Computed values

Formula & System & Theory & Remark & Result \\
\hline
α-cristobalite SiO2(101) with 4.9 F per nm² & etch step (*O)2SiF2 + CHF3(g) → (*O)SiF3 + *OCHF2 (CHF3 breaking the Si-O back bond; once the site has reacted with 1 HF), 1.63 nm² cell & HSE06-D3(BJ)//r²SCAN+rVV10 with a ωB97M-V cluster correction & r2SCAN+rVV10 missed its lab check on barriers & activation barrier relative to the adsorbed reactants 2.84 eV; barrier height relative to the separated reactants 2.63 eV; E$_{a}$,rev 2.43 eV; effective activation energy E$_{a}$,eff (greatest rise from any state to any later state) 2.84 eV \\
LaF3(0001) & ligand transfer F* + SiHCl(CH3)2 → Cl* + SiHF(CH3)2, which hands Cl to a top La atom (originally bonded to 9 F), 1.33 nm² cell & r²SCAN+rVV10 & this method missed its lab check on barriers & activation barrier relative to the adsorbed state 0.57 eV; TS energy relative to separated reactants -0.05 eV; reverse activation energy from the adsorbed products 0.22 eV \\
(100) surface of β-ZrF$_{4}$ & ligand transfer F* + Al(CH3)3 → CH3* + AlF(CH3)2, which hands CH3 to a top Zr atom (originally bonded to 6 F), in-plane supercell area: 1.54 nm2 & rev-vdW-DF2//r²SCAN+rVV10 & r2SCAN+rVV10 missed its lab check on barriers; a higher saddle may lie on the way; a lower path may exist & activation barrier relative to the adsorbed state 0.17 eV; TS energy relative to separated reactants -0.90 eV; reverse activation energy from the adsorbed products 0.42 eV; overall energy barrier, desorption included (largest energy rise from any state to any later state) 1.61 eV \\
hydroxylated monoclinic ZrO$_{2}$(001) with 7.5 bridging OH/nm² & reaction O-H* + Zr(NEtMe)4 → O-Zr(NEtMe)3* + HNEtMe (first ligand exchange), 1.07 nm² simulation cell & HSE06-D3(BJ)//r²SCAN+rVV10 & r2SCAN+rVV10 missed its lab check on barriers; crowded by its periodic images & activation barrier relative to the adsorbed state 0.06 eV; transition state energy with respect to the isolated reactants -2.47 eV; reverse activation energy from the adsorbed products 0.29 eV \\
slab of Si(111) whose top-layer atoms are each capped with one H & etch step (*Si)3Si• + SF4(g) → (*Si)3SiF + SF3(g) (the dangling bond taking F from SF4), lateral cell size: 1.15 nm² & r²SCAN+rVV10 & this method missed its lab check on barriers; semilocal DFT tends to lower or remove radicals' barriers & activation barrier relative to the adsorbed reactants 0.47 eV; barrier height relative to the separated reactants -0.12 eV; reverse activation energy relative to the adsorbed products 1.85 eV; overall activation energy (maximum energy rise from any state to any later state, desorption included) 0.47 eV \\
Si$_{0.5}$Ge$_{0.5}$(100) 2×1 with a single F bonded to each dimer atom & etch step F2(g) → F (on a further Si) + F (on its neighbour Si and a further Ge), with the surface's Si-Ge parted (the first reaction of F2 near the Si-Ge dimer bond of (*Ge)(*GeF)(*Si)SiF), four-coordinate silicon site, initial bond distances 1.59 Å to fluorine, 2.36 Å to silicon, 2.39 and 2.47 Å to germanium, 1.22 nm² cell & HSE06-D3(BJ)//r²SCAN+rVV10 & r2SCAN+rVV10 missed its lab check on barriers; another bond may react more easily; one random arrangement of the alloy & activation barrier relative to the adsorbed state 0.14 eV; TS energy relative to separated reactants 0.15 eV; reverse reaction barrier 5.50 eV; max_(i<j) (E$_{j}$ − E$_{i}$) along the reaction path 0.15 eV \\
amorphous Si$_{3}$N$_{4}$ with surface densities of 4.3 NH$_{2}$ and 4.3 NH per nm² & reaction NH2* + PhSH → SPh* + NH3 (PhSH = benzenethiol), 1.16 nm² periodic slab model & r²SCAN+rVV10 & this method missed its lab check on barriers; a lower path may exist; its edge-sharing tetrahedra may be unusually reactive; one patch of a glass that a learned potential made; the slab has a lower form & activation energy from the adsorbed state 0.97 eV; TS energy relative to separated reactants 0.15 eV \\
otherwise H-covered Ge(001)-(2×1) with an in-plane strain of +1.5% & reaction Cl* + H* → HCl(g) (recombinative desorption) with one atom from each of two neighbouring top atoms that aren't dimerised (GeH-Cl and GeH-H), 2.64 nm² simulation cell & HSE06-D3(BJ)//r²SCAN+rVV10 & r2SCAN+rVV10 missed its lab check on barriers; a lower path may exist & forward reaction barrier, E$_{a}$,fwd 2.01 eV; reverse activation energy from the adsorbed products 1.61 eV \\
clean ruthenium (0001) surface & reaction C3H7O* → C3H6O + H* at a full inhibitor layer of isopropanol (bound by iPrOH → C3H7O* + ½ H2; 3.8 per nm²), 1.57 nm² periodic slab model & r²SCAN+rVV10 & this method missed its lab check on layers' densities and losses; a higher saddle may lie on the way & activation energy (E$_{act}$) 0.93 eV \\
clean TiN(100) surface & reaction [CH3S]* + MoCl5 → Cl* + [CH3S]MoCl4 at a full inhibitor layer of methanethiol (bound by MeSH → CH3S* + ½ H2; 6.2 per nm²), 1.78 nm² periodic slab model & r²SCAN+rVV10 & not checked against measurements; from a constrained structure, not a true saddle; its electronic state is in doubt; the adsorbed precursor is ionized, so this holds only at about one per cell & activation energy from the adsorbed state 0.93 eV \\
amorphous Si$_{40}$C$_{44}$H$_{60}$ (SiC:H, [H] = 42 at.%) & reaction Si-CH3 + NH3 → Si-NH2 + CH4 of one molecule with one Si-CH3 bond, at the bond with the most stable TS found & r²SCAN on r²SCAN+rVV10 geometries & barely checked against measurements; the glass is a bond-switching model; probably about 0.2 eV too low, to judge by coupled cluster on molecules & ΔE‡ relative to the molecule's lowest minimum beside the bond 2.03 eV \\
pristine amorphous HfO$_{2}$ surface & etch step *OH + *OH → *O + H2O(g) (H2O forming from OH and a neighbouring OH; once the site has reacted with 2 HBr), in-plane supercell area: 1.19 nm2 & HSE06-D3(BJ)//r²SCAN+rVV10 & not checked against measurements; one patch of a glass that a learned potential made; the initial surface may have a lower form & ΔE‡ 1.33 eV; reverse activation energy from the adsorbed products 0.74 eV; overall energy barrier, desorption included (largest energy rise from any state to any later state) 1.70 eV \\
OH-covered Cu$_{2}$O(100) (5.6 bridging OH per nm²), a model for native Cu oxide & reaction O-H* + SiMe3(NMe2) → O-SiMe3* + HNMe2 (SiMe3(NMe2) = (dimethylamino)trimethylsilane), 1.43 nm² periodic slab model & HSE06-D3(BJ)//r²SCAN+rVV10 & r2SCAN+rVV10 missed its lab check on barriers & activation energy from the adsorbed state 0.92 eV; TS energy relative to separated reactants -0.13 eV \\
hydroxylated β-Ga$_{2}$O$_{3}$(010) with a terminal-OH coverage of 5.8 per nm² and a bridging-OH coverage of 5.8 per nm² & reaction O-ZnEt* + H2O → O-Zn(OH)* + C2H6 (co-reactant's ligand exchange; following O-H* + ZnEt2 → O-ZnEt* + C2H6; the grafted Zn is bonded to one O and two OH of the surface), 1.37 nm² simulation cell & rev-vdW-DF2//r²SCAN+rVV10 & r2SCAN+rVV10 missed its lab check on barriers; the barrier may be largely the molecule's release from another site & activation barrier relative to the adsorbed state 0.66 eV; transition state energy with respect to the isolated reactants -0.08 eV; reverse activation energy from the adsorbed products 1.06 eV \\
bare W(110) & reaction PhCOOH → C7H5O2* + H* (by C-H scission; PhCOOH = benzoic acid), 1.13 nm² cell & rev-vdW-DF2//r²SCAN+rVV10 & r2SCAN+rVV10 missed its lab check on barriers & activation energy from the adsorbed state 0.93 eV; TS energy relative to separated reactants -2.83 eV \\
clean copper (111) surface & reaction C4H10N* → C4H9N + H* at a full inhibitor layer of butylamine (bound by BuNH2 → C4H10N* + ½ H2; 6.1 per nm²), 1.48 nm² periodic slab model & optB88-vdW//r²SCAN+rVV10 & r2SCAN+rVV10 missed its lab check on layers' densities and losses & activation energy (E$_{act}$) 1.16 eV; reaction energy with products adsorbed 0.60 eV; overall reaction energy to the desorbed, non-interacting products 1.60 eV; desorption energy of the gaseous by-product 1.00 eV \\